Calculated properties

K2RuBr6 (C2/m), (001) surface, 11.8 Å film; v2-sregTM; ionisation energy: 5.7 eV
tetragonal VGe2 (I4/mmm), (100) surface, film 9.7 angstroms in thickness; DFT (PBEsol); N(E) within ~0.2 eV of EF: 0.615 states/eV per atom